| crystal | symmetry | system | functional | remark | specific surface energy [J m-2] |
|---|---|---|---|---|---|
| monoclinic PtY$_2$O$_5$ (101) | No. 12 | - | GGA-PBEsol | - | 1.27 |
| orthorhombic BaNaBr$_3$ (001) | No. 62 | - | r²SCAN | - | 0.26 |
| rhombohedral As$_{10}$S$_{12}$O$_{12}$ (11$\bar{2}$6) | No. 166 | - | r²SCAN+rVV10 | - | 0.09 |
| rhombohedral NaCs$_2$P$_3$O$_9$ (01$\bar{1}$2) | No. 146 | - | r²SCAN | perhaps lowered by a distortion | 0.24 |
| tetragonal Ga$_2$InLi (100) | No. 123 | - | r²SCAN | - | 0.58 |
| orthorhombic AgNb$_3$ (001) | No. 65 | - | r²SCAN | - | 1.54 |
| rhombohedral Al$_6$Tl$_4$Na$_4$Si$_6$O$_{24}$BrF (01$\bar{1}$2) | No. 146 | - | r²SCAN | may be polar | 1.21 |
| rhombohedral Cd$_3$Hg$_3$RbGeAs$_3$S$_{12}$ (02$\bar{2}$1) | No. 146 | - | r²SCAN+rVV10 | - | 0.53 |
| orthorhombic Bi$_2$MgSr$_2$ (130) | No. 36 | - | r²SCAN+rVV10 | - | 0.65 |
| Ta3W4B2 | Cmmm | (130) surface | r²SCAN | - | 3.89 |
| rhombohedral Be$_{13}$Cu$_2$Te$_{14}$ (11$\bar{2}$6) | No. 160 | - | r²SCAN+rVV10 | perhaps lowered by a distortion | 0.61 |
| trigonal Co$_{16}$Zr$_3$Lu$_5$ (10$\bar{1}$1) | No. 156 | - | r²SCAN | - | 2.02 |